r²SCAN+rVV10 gives clean monoclinic ZrO2(-111) substrate after CF adsorption (coverage 0.75 × 10¹⁴ cm⁻², molecular state) (remark: at best metastable, as a reacted form is lower in r2SCAN+rVV10; a bond of the surface opens) a Q_Bader(adsorbate), net of 0.03 e, a vacuum-level change caused by the adsorbate of 0.33 eV and an adsorbate spin magnetic moment from Hirshfeld partitioning (absolute value) of 0.59 Bohr magnetons. HSE06 ΔSCF on r²SCAN+rVV10 geometries gives a C atom (bonded to 3 H and Ga; C-Ga 2.00 Å; one of 2 alike) of intact adsorbed GaMe3 on (10-10)-oriented AlN whose outermost Al atoms each carry one NH2 and whose outermost N atoms each carry one H (surface concentration Γ = 1.08 nm⁻²) (remark: its lab check passed, but had no case like this) a C 1s BE (vs. E_vac of the adsorbate-free surface, one-point calibration to experiment) of 287.47 eV. PBEsol predicts that Cu on the Si site at the coincidence interface between tetragonal MoSi2(110) and N-terminated TiN(111) (one solute atom per 0.71 nm², with TiN strained 0.9% and 0.6% to fit a 4:9 surface-cell match at 0.1° rotation) (remark: the same calculation in r2SCAN missed its lab check; an idealized interface, with no sites tried inside the TiN; the fracture surfaces are metastable) has a Rice-Wang strengthening energy per solute atom (positive = strengthening, negative = embrittling), solute remaining on the MoSi2 surface of -0.81 eV. r2SCAN gives a vacancy of S in 2H-WS2 [P63/mmc] (net spin 0 μB at charge 0 and 1 μB at charge -1) (remark: from an extrapolated curve; such barriers missed their lab check, and real ones can be far lower) a classical electron capture barrier at charge 0 from the configuration coordinate diagram of 0.03 eV. PBE0-D3(BJ) on r²SCAN+rVV10 geometries gives one Kr atom in non-crystalline GeS2 (bottleneck geometry for a single cell: centre to nearest atom of the empty glass 2.32 Å, shortest guest–glass separation Kr···S 3.10 Å) (remark: not checked against measurements; a learned potential made the glass) a permeation barrier (highest point on the lowest-barrier path through the glass, relative to the free gas) of 0.52 eV and a diffusion barrier (highest point on the lowest-barrier path through the glass, relative to the lowest-energy site) of 0.87 eV. r2SCAN predicts that an O atom (bonded to 2 In and 1 Ga; 3.28 Å from the defect) at an O vacancy holding two H (charge 0; as two H on metals; the missing O was bonded to 2 In and 1 Ga; nearest metals Ga at 1.9 Å, In at 2.0 Å, In at 2.1 Å, In at 3.4 Å and In at 3.8 Å) in a-In-Ga-O (cation ratio In:Ga = 2:1) (remark: such values missed their lab check; a learned potential made the glass; the structure isn't a minimum in HSE06; includes a lasting rearrangement of the glass) has a ¹⁷O C_Q of 5.44 MHz and an asymmetry ηQ of the quadrupole coupling tensor of 0.70. HSE06-D3(BJ)//r²SCAN+rVV10 with a CCSD(T) cluster correction predicts that the etch step (*NH)Si(CH3)3 + HF(g) + H2O(g) → *NH2 + H2O(g) + SiF(CH3)3(g) (HF breaking the last Si-N back bond, with H2O as the proton's relay) on α-cristobalite SiO2(101) with 4.9 single silanols per nm² (1.63 nm² cell) (remark: r2SCAN+rVV10 missed its lab check on barriers) has an activation barrier relative to the adsorbed reactants of 0.75 eV, an energy of the transition state with respect to the infinitely separated reactants of -0.57 eV and an energy barrier for the back reaction from the adsorbed product complex of 0.99 eV. PBEsol ΔSCF on r²SCAN+rVV10 geometries gives a Cl atom (bonded to Hf; accepting 2 H bonds from N; one of 4 alike) of intact adsorbed HfCl4 on TiN(111), with a full layer of NH in the places of the next N (coverage 1.08 per nm²) (remark: its lab check passed, but had no case like this; an idealized termination) a Cl 2p3/2 binding energy (referenced to the Fermi level, calibrated to one measured line) of 198.08 eV. r2SCAN predicts that an In atom (bonded to 7 O at 2.03 to 2.59 Å) in amorphous indium gallium zinc oxide with an atomic ratio of In:Ga:Zn = 3:2:1 (quenched structure 4, no defects) (remark: such values missed their lab check, which had only other elements; a learned potential made the glass) has a C_Q (e²qQ/h) of ¹¹⁵In of -281 MHz and an asymmetry ηQ of the quadrupole coupling tensor of 0.81. optB88-vdW//rev-vdW-DF2 gives the surface step CH2C* → CH2* + C* over Al/Cu-terminated θ-CuAl2(101) (remark: not checked against measurements; the surface itself rearranges) a reaction energy E_rxn, non-interacting separate adsorbates of 0.44 eV. ωB97M(2) with measured sublimation enthalpies and rev-vdW-DF2's formation energy of the solid gives the reaction Ni(iPr-dad)2(g) + 2 SiH2Cl2(g) → NiSi2(s) + 2 iPr-dad(g) + 4 HCl(g) (iPr-dad: 1,4-diisopropyl-1,4-diazabutadiene) (remark: the same calculation in ωB97M-V missed its lab check) a 298 K reaction enthalpy of 2.26 eV. HSE06 on r²SCAN+rVV10 geometries predicts that w-GaN:In with In at 8.33% of cation sites ((0001) layer under equibiaxial strain of -2%, one Ga44In4N48 special quasi-random cell, domain-wall-free polarity inversion through the h-BN-like layered structure) (remark: not checked against measurements) has an energy barrier for polarization reversal of 652.0 meV per formula unit. HSE06 on r²SCAN geometries gives substitutional V on the Si site at the 90° Shockley partial dislocation in Si [Fd-3m] (Burgers vector 1/6⟨112⟩, line along ⟨110⟩, glide plane (111), core structure: glide set, with the single-period reconstruction, one defect per 15.4 Å of line) (remark: the same calculation in r2SCAN missed its lab check; the clean core has a lower form, which was corrected for) a defect–dislocation interaction energy, attraction counted as positive, Fermi energy 0.1 eV above the valence band edge of 1.49 eV and a defect–dislocation interaction energy, attraction counted as positive, Fermi energy 0.98 eV above the valence band edge of 1.13 eV. RPBE on rescaled r²SCAN geometries predicts that an isolated [110] wire in vacuum, 1.09 nm in diameter, of Ru2Al3 [I4/mmm] (30 atoms/cell, cell formula Al18Ru12, 300 K, I ∥ wire axis) (remark: not checked against measurements; functionals differ widely on its moments; its moments gain little, and may vanish with more k-points) has a G_ball (ΔEF = -0.2 eV) of 4.65 G₀, a G_ball (ΔEF = -0.1 eV) of 4.06 G₀, a G_ball (ΔEF = +0.1 eV) of 4.64 G₀ and a G_ball (ΔEF = +0.2 eV) of 5.71 G₀. PBE0-D3(BJ)//ωB97X-D3(BJ) predicts that the gas-phase dissociative ionization e⁻ + MgCp2(NH3) → MgCp2⁺ + NH3 + 2 e⁻ (remark: not checked against measurements) has a thermochemical threshold Eth(0 K) of 8.16 eV. r²SCAN on r²SCAN+rVV10 geometries gives a Mo atom (bonded to 2 O and 2 Cl, and to O of the surface) of intact adsorbed MoO2Cl2 on aminated monoclinic HfO2(001), with 3.8 bridging NH2 and 3.8 bridging OH per nm² (coverage 0.95 per nm²) (remark: the surface is metastable, as it has a lower form) a Mo Bader charge (ground state) of 2.55 e. r²SCAN+rVV10 gives the reaction Al* + en(g) → Al(en)* (en = ethylenediamine) at the added Al atom (originally bonded to 5 F) on α-AlF3(01-12) with one added AlF3 unit (1.92 nm² cell) (remark: not checked against measurements) a ΔE_uptake of the ligand of -3.01 eV. r²SCAN+rVV10 gives the reaction Ga(C2H5)3(g) → Ga(C2H5)2* + C2H5* (dissociative adsorption) at two atoms of one trimer (bare As and bare As) on clean (2×2)-reconstructed GaAs(111)B surface (1.66 nm² slab cell) (remark: not checked against measurements; other bonds change too) a ΔE_rxn from the separated reactants to the product of -0.24 eV. PBE0-D3(BJ)/SMD//B3LYP-D4 gives the formation of GeH3Br and GeH2Br(GeH3) from Br2 and GeH2(GeH3)2 in aqueous solution (1 molar in pure water, molecules treated as undissociated, explicit solvent omitted) (remark: checked against only a few measurements) a Gibbs free energy of reaction at 25 °C of -233.3 kJ/mol. HSE06 on r²SCAN geometries gives a Zn atom (bonded to 5 O at 2.02 to 2.12 Å) in a-In-Zn-O (cation ratio In:Zn = 2:1) (quenched structure 7, no defects) (remark: such values missed their lab check; a learned potential made the glass) a ⁶⁷Zn quadrupole coupling constant (C_Q) of 18.4 MHz. rev-vdW-DF2 gives O* on Ir(211) with 7.3 pre-adsorbed CO* per nm² (simulation cell of 1.09 nm² in the surface plane) (remark: the layer rearranges into a higher form than its reference, and a lower one may exist; the layer has a lower arrangement that the search missed) a shortest O–Ir bond length between adsorbate and surface of 1.92 angstrom. r²SCAN-D4//ωB97X-D3(BJ) gives the gas-phase dissociative ionization e⁻ + CuF(hfac) → Cu(hfac)⁺ + F + 2 e⁻ (hfac: hexafluoroacetylacetonato) (remark: not checked against measurements) a thermochemical threshold Eth(0 K) of 12.45 eV. all-electron r²SCAN ΔSCF on r²SCAN+rVV10 geometries gives a C atom (bonded to 3 H and Sn; one of 4 alike) of gaseous tetramethyltin (SnMe4) (free molecule) a XPS chemical shift of C 1s vs. C bonded to 4 H in CH4(g) of -1.27 eV. r²SCAN+rVV10 predicts that the reaction Si3H8(g) → Si2H5* + SiH3* (dissociative adsorption; Si2H5 goes to the Ge atom and SiH3 to the Sn atom) at the two atoms of one dimer (bare Ge and bare Sn) on Ge(001)-(2×1):H surface, apart from the reacting sites (2.56 nm² slab cell) (remark: this method missed its lab check on barriers; one fragment hasn't reached its own site; other bonds change too) has a barrier for the reverse reaction of 0.30 eV.